Calculated properties

Calculations on Cl on O's site next to interstitial H in monoclinic ZrO2 [P21/c] (charge +1, spin 1/2, on the O site with 3 Zr at a mean 2.09 Å, about C1 symmetry, nucleus: O with 4 Zr at 2.11 to 2.30 Å, 2.11 Å from the atom with the most spin) with HSE06 (remark: this charge is never the stable one) yield a ¹⁷O A-tensor eigenvalue of smallest magnitude of 7.38 MHz, an oxygen-17 hyperfine interaction tensor eigenvalue with the middle absolute value of 10.2 MHz, a largest-magnitude principal value of the ¹⁷O hyperfine tensor of -14.3 MHz and a core-polarization contribution to the ¹⁷O isotropic hyperfine coupling constant of 3.80 MHz.

With HSE06, we obtain for the N-Ti pair (N(O)–Ti(Mg)) in MgO (charge +2, spin 1/2, about C2v symmetry, nucleus: O with 1 Ti at 2.01 Å and 5 Mg at 2.14 to 2.23 Å, 4.01 Å from the atom with the most spin) a ¹⁷O A-tensor eigenvalue of smallest magnitude of 1.79 MHz, an oxygen-17 hyperfine interaction tensor eigenvalue with the middle absolute value of 2.10 MHz, a largest-magnitude principal value of the ¹⁷O hyperfine tensor of 2.62 MHz and a core-polarization contribution to the ¹⁷O isotropic hyperfine coupling constant of -0.28 MHz.

With HSE06, we obtain for the Al-S pair (Al(Si)–S(O)) in quartz (SiO2) [P3221] (charge +2, spin 1/2, about C1 symmetry, nucleus: O with 2 Si at 1.62 to 1.63 Å, 2.85 Å from the atom with the most spin) a ¹⁷O A-tensor eigenvalue of smallest magnitude of -8.50 MHz, an oxygen-17 hyperfine interaction tensor eigenvalue with the middle absolute value of -8.58 MHz, a largest-magnitude principal value of the ¹⁷O hyperfine tensor of -21.4 MHz and a core-polarization contribution to the ¹⁷O isotropic hyperfine coupling constant of 3.14 MHz.

Calculations on the N-N pair (N(O)–N(O)) in argutite (GeO2) (charge 0, spin 1, about C2h symmetry, nucleus: O with 3 Ge at 1.88 to 1.90 Å, 2.47 Å from the atom with the most spin, mean of 2 alike) with HSE06 yield a ¹⁷O A-tensor eigenvalue of smallest magnitude of 1.47 MHz, an oxygen-17 hyperfine interaction tensor eigenvalue with the middle absolute value of 3.07 MHz, a largest-magnitude principal value of the ¹⁷O hyperfine tensor of 3.77 MHz and a core-polarization contribution to the ¹⁷O isotropic hyperfine coupling constant of 0.16 MHz.

Calculations on F on O's site next to Y on Zr's site in ZrSiO4 [I41/amd] (charge +1, spin 1/2, about C1 symmetry, nucleus: O with 1 Si at 1.67 Å, 1 Zr at 2.20 Å and 1 Y at 2.62 Å, with the most spin) with HSE06 yield a ¹⁷O A-tensor eigenvalue of smallest magnitude of 36.0 MHz, an oxygen-17 hyperfine interaction tensor eigenvalue with the middle absolute value of 36.9 MHz, a largest-magnitude principal value of the ¹⁷O hyperfine tensor of -233 MHz and a core-polarization contribution to the ¹⁷O isotropic hyperfine coupling constant of 75.7 MHz.

With HSE06, we obtain for the Al-W pair (Al(Hf)–W(Hf)) in monoclinic HfO2 [P21/c] (charge 0, spin 1/2, about C1 symmetry, nucleus: O with 1 W at 2.16 Å, 2 Hf at 2.16 to 2.37 Å, 1 Al at 2.18 Å and 1 O at 2.47 Å, 2.16 Å from the atom with the most spin) a ¹⁷O A-tensor eigenvalue of smallest magnitude of 2.75 MHz, an oxygen-17 hyperfine interaction tensor eigenvalue with the middle absolute value of 6.28 MHz, a largest-magnitude principal value of the ¹⁷O hyperfine tensor of -7.39 MHz and a core-polarization contribution to the ¹⁷O isotropic hyperfine coupling constant of 0.81 MHz.

With HSE06, we obtain for the Ga-W pair (Ga(Hf)–W(Hf)) in ZrHfO4 [Pc] (polar orthorhombic phase, Hf and Zr in alternate (001) planes, charge -1, spin 1, about C1 symmetry, nucleus: O with 1 W at 2.05 Å, 1 Hf at 2.11 Å and 1 Zr at 2.15 Å, 2.05 Å from the atom with the most spin) a ¹⁷O A-tensor eigenvalue of smallest magnitude of -0.42 MHz, an oxygen-17 hyperfine interaction tensor eigenvalue with the middle absolute value of 0.80 MHz, a largest-magnitude principal value of the ¹⁷O hyperfine tensor of 7.22 MHz and a core-polarization contribution to the ¹⁷O isotropic hyperfine coupling constant of 1.74 MHz.

Calculations on Ca on Al's site next to Si on Al's site in α-Al2O3 [R-3c] (charge +2, spin 1, about C1 symmetry, nucleus: O with 4 Al at 1.87 to 2.20 Å and 1 O at 2.15 Å, with the most spin) with HSE06 yield a ¹⁷O A-tensor eigenvalue of smallest magnitude of 16.1 MHz, an oxygen-17 hyperfine interaction tensor eigenvalue with the middle absolute value of 16.2 MHz, a largest-magnitude principal value of the ¹⁷O hyperfine tensor of -116 MHz and a core-polarization contribution to the ¹⁷O isotropic hyperfine coupling constant of 37.1 MHz.

With HSE06, we obtain for the N-N pair (N(O)–N(O)) in cubic Y2O3 (charge +1, spin 1/2, about C2 symmetry, nucleus: O with 4 Y at 2.25 to 2.32 Å, 3.56 Å from the atom with the most spin, mean of 2 alike) a ¹⁷O A-tensor eigenvalue of smallest magnitude of -0.30 MHz, an oxygen-17 hyperfine interaction tensor eigenvalue with the middle absolute value of 0.50 MHz, a largest-magnitude principal value of the ¹⁷O hyperfine tensor of -0.92 MHz and a core-polarization contribution to the ¹⁷O isotropic hyperfine coupling constant of 0.17 MHz.

With HSE06, we obtain for the Ga-N pair (Ga(Zn)–N(O)) in ZnO (charge +1, spin 1/2, about Cs symmetry, nucleus: O with 4 Zn at 1.97 to 1.99 Å, 3.13 Å from the atom with the most spin, mean of 2 alike) a ¹⁷O A-tensor eigenvalue of smallest magnitude of -2.41 MHz, an oxygen-17 hyperfine interaction tensor eigenvalue with the middle absolute value of -2.47 MHz, a largest-magnitude principal value of the ¹⁷O hyperfine tensor of -22.1 MHz and a core-polarization contribution to the ¹⁷O isotropic hyperfine coupling constant of 5.49 MHz.

With HSE06, we obtain for the Fe-Hf pair (Fe(Ga)–Hf(Ga)) in β-Ga2O3 (charge +1, spin 5/2, on the Ga site with 6 O at a mean 2.00 Å and the Ga site with 6 O at a mean 2.00 Å, about C1 symmetry, nucleus: O with 3 Ga at 1.87 to 2.10 Å and 1 Fe at 2.05 Å, 2.05 Å from the atom with the most spin) a ¹⁷O A-tensor eigenvalue of smallest magnitude of -6.90 MHz, an oxygen-17 hyperfine interaction tensor eigenvalue with the middle absolute value of -7.13 MHz, a largest-magnitude principal value of the ¹⁷O hyperfine tensor of -15.8 MHz and a core-polarization contribution to the ¹⁷O isotropic hyperfine coupling constant of 2.35 MHz.